First-principles data

HfFe3Ag2As4 (P4mm) / r2SCAN+rVV10 / theoretical energy band gap: 0.00 eV
hexagonal AlBeON (P63mc) / r²SCAN / theoretical energy band gap: 5.84 eV
trigonal Ca2Sb2O7 (P3121) / HSE / theoretical energy band gap: 3.56 eV; vs experiment: Ca2Sb2O7 (weberite, Imma): band gap 3.9 eV
cubic Ca2SiO4 (Fd-3m) / DD-RSH-CAM / theoretical energy band gap: 5.99 eV
hexagonal Rh2MnO5H (P-6m2) / HSE / theoretical energy band gap: 2.26 eV
antifluorite Ca2Si / HSE / theoretical energy band gap: 1.02 eV; vs experiment: Ca2Si (Pnma): band gap 0.9 eV (298 K, from conductivity slope or optical absorption edge, not stated which)
monoclinic Zn6Mn4Mg2K3P9 (C2/m) / HSE / theoretical energy band gap: 1.02 eV
orthorhombic AuTlSe (Pnma) / optB86b-vdW / theoretical energy band gap: 0.46 eV
triclinic SnAgF6 (P-1) / r²SCAN / theoretical energy band gap: 1.01 eV
GeSe2S (P3221) / HSE / theoretical energy band gap: 2.56 eV
Ba3Ca2O5 (Cm) / r²SCAN / theoretical energy band gap: 2.63 eV
trigonal VSc4Cs7S12 (P3m1) / HSE / theoretical energy band gap: 2.48 eV
monoclinic InNi3P5 (P21) / r2SCAN+rVV10 / theoretical energy band gap: 0.00 eV
orthorhombic TiNdTe3 (Cmcm) / r2SCAN+rVV10 (remark: 4f levels left out) / theoretical energy band gap: 0.23 eV
LaNiInRuO6 (P21) / r2SCAN+U / theoretical energy band gap: 0.40 eV
tetragonal CoThC (P42/mmc) / r²SCAN / theoretical energy band gap: 0.00 eV
CaY4ON4 (I4/m) / r²SCAN / theoretical energy band gap: 1.03 eV
hexagonal TiGeO2 (P63/mmc) / r2SCAN+U / theoretical energy band gap: 0.00 eV
AgMn2AlTe4 (C2) / HSE / theoretical energy band gap: 1.72 eV
monoclinic MoCs8As14O4 (C2) / r2SCAN+rVV10 / theoretical energy band gap: 1.63 eV
tetragonal VTi4Te4 (I4/m) / r2SCAN+rVV10 / theoretical energy band gap: 0.00 eV
Zn3GaN3 (R3m) / HSE / theoretical energy band gap: 0.95 eV
tetragonal In5MnV2 (P4/mbm) / r²SCAN / theoretical energy band gap: 0.00 eV
rhombohedral NiCaO2 (R-3m) / r2SCAN+U / theoretical energy band gap: 3.91 eV